Calculated properties

Within ωB97M-V//ωB97X-D3(BJ), the gas-phase dissociative electron attachment e⁻ + MoCp(NH2) → MoCp + NH2⁻ (remark: not checked against measurements) is found to have a 0 K thermochemical threshold energy of 3.58 eV.
Al(C2H5) on Al-terminated θ-CuAl2(001) was studied in rev-vdW-DF2 (remark: this method missed its lab check), where its formation energy with Al(s), CH4(g) and H2(g) as reference states equals 1.13 eV.
An ordered monolayer of the carboxylic acid C12H24O2 (R-COOH → RCOO* + H*, R = undecyl, H* on a surface anion) on clean Cu2O(111) (3.23 molecules/nm², 1 per cell) was studied in optB88-vdW on rev-vdW-DF2 geometries (remark: this kind of calculation missed its lab check; such changes were mostly too negative; a non-stoichiometric surface may be more stable; protons moved, so the layer isn't quite the equation's product; includes a rearrangement of the surface), where its work function change upon coating (vacuum level shift, no band bending) equals -1.36 eV.
CH3CO* on O-precovered Ru(0001), 13.8 O nm⁻² (surface cell area 1.02 nm²) was studied in optB88-vdW//rev-vdW-DF2 (remark: the same calculation in rev-vdW-DF2 missed its lab check on clean surfaces), where its ΔE_form with CH4, H2O and H2 gases as the energy reference equals 2.69 eV and its adsorption energy relative to that on the clean surface (positive = destabilized) equals 1.38 eV.
the aqueous-phase F⁻ attack that cleaves the Si–N bond of the SiN_x model cluster Si(OH)2F-NHSiH3 (3 additional explicit H₂O, etchant at 1 mol L⁻¹, associative reaction path) was studied in r2SCAN-D4/SMD//B3LYP-D4 (remark: this method missed its lab check; the change with temperature is unreliable; ωB97M-V's Si-N barriers are far below those from measured etch rates), where its log10 of the reaction rate per bond in 1/s from the Eyring equation at 80 °C with 1 M etchant equals 4.9.
Within collision-limit rate theory on PBE0-D3(BJ)//ωB97X-D3(BJ), the ligand redistribution TiBr4(g) + AlI3(g) → TiBr3I(g) + AlBrI2(g) (remark: not checked against measurements; no saddle was found, and the real rate may be far lower) is found to have a log10 k∞ at 100 °C (upper limit, k∞ in cm³ molecule⁻¹ s⁻¹) of -9.9, a log10 k∞ at 200 °C (upper limit, k∞ in cm³ molecule⁻¹ s⁻¹) of -9.8, a log10 k∞ at 300 °C (upper limit, k∞ in cm³ molecule⁻¹ s⁻¹) of -9.8 and a log10 k∞ at 400 °C (upper limit, k∞ in cm³ molecule⁻¹ s⁻¹) of -9.7.
A C–Sc defect pair (CSi–ScSi) in 4H-silicon carbide (4H polytype, charge 0, Cs symmetry, local vibrational mode: the 2nd highest of 4) was studied in DFT-r2SCAN (remark: may lie within the host's longitudinal optical band), where its kinetic energy distribution (KED) fraction for the C atom in the defect equals 0.47, its squared amplitude of the mode's normalized mass-weighted eigenvector on one C atom 1.55 Å from the defect's C equals 0.12, its squared amplitude of the mode's normalized mass-weighted eigenvector on one C atom 1.56 Å from the defect's C equals 0.11, its squared amplitude of the mode's normalized mass-weighted eigenvector on one C atom 1.42 Å from the defect's C equals 0.11 and its tilt of the defect C atom's oscillation direction away from the c-axis equals 90 degrees.
adsorption of XeF2 on Ta-terminated θ-TaN(0001) (bare) (coverage 1.12 per nm², reacted: split into Xe (on Ta) and 2 × F (on Ta), 2 Xe-F bonds opened) was studied in r2SCAN+rVV10 (remark: the surface is metastable, as it has a lower form), where its dispersion component of the adsorption energy from the nonlocal correlation functional equals -0.33 eV.
interstitial H in amorphous In-Ga-Zn oxide (In:Ga:Zn = 1:1:4) (Fermi level at the conduction band minimum, against ½H2) was studied in HISS (remark: a learned potential made the glass; not checked against measurements), where its sample-to-sample standard deviation of E_form at the most favourable site, charge state +1 equals 0.18 eV and its inter-sample SD of ΔEf at the energetically preferred site in the -1 charge state (only the hydride included in the -1 state) equals 0.24 eV.
Within DFT-r2SCAN, vacant O site in amorphous In–Ga oxide (In:Ga = 2:1) (180-atom supercell, sample 4, EF at the CBM, referenced to ½O2) (remark: a learned potential made the glass; not checked against measurements) is found to have an E_form (q = +2, most stable site) of 1.49 eV and an E_form (q = 0, most stable site) of 3.07 eV.
an isolated pair of neutral Cu and Lu atoms (lowest electronic state found, head-on collision, by centre-of-mass energy) was studied in scalar-relativistic LDA (remark: not checked against measurements), where its distance of closest approach at 1000 eV equals 0.643 Å and its distance of closest approach at 3000 eV equals 0.4692 Å.
Within RPBE//rev-vdW-DF2, the reaction SiCl2* → SiCl* + Cl* on Mo(110) precovered with 14.3 Si per nm² (1.12 nm² cell) is found to have a transition-state energy relative to the separately adsorbed products of 0.78 eV, an apparent activation barrier, referenced to the gas-phase reactant of -0.54 eV and a difference in gas-referenced transition-state energy between the covered and clean surfaces (covered − clean) of 1.56 eV.